DFT results

When LaMg6In6 (space group Immm) is calculated with r²SCAN, the atomic volume is 24.1 Å^3/atom. We ran r²SCAN on Ba4Sr3Au (space group P4/mmm) and found that its atomic volume is 53.1 Å^3/atom. We ran r²SCAN on NiCu4Sn (space group Pmmn) and found that its atomic volume is 12.9 Å^3/atom. We ran r²SCAN on Al2TeO6 (space group Pnnm) and found that its atomic volume is 10.1 Å^3/atom.